{"formula": "cubic Rb4AgZn3F12 (rubidium silver zinc fluoride)", "sg": "Im-3m, No. 229", "xc": "r²SCAN", "C_abs/V of a small sphere in water (400–700 nm) [μm²/μm³]": 3.5, "C_abs/V of a small sphere in water (700–1350 nm) [μm²/μm³]": 3.8}
{"formula": "tetragonal Pd9Al2Sb (palladium aluminum antimonide)", "sg": "P4/mmm, No. 123", "xc": "r²SCAN", "C_abs/V of a small sphere in water (400–700 nm) [μm²/μm³]": 12, "C_abs/V of a small sphere in water (700–1350 nm) [μm²/μm³]": 3.4}